Q: What does r²SCANh give for Zn2OH(OH) in Pmn21?
A: The computed band-gap energy is 3.49 eV.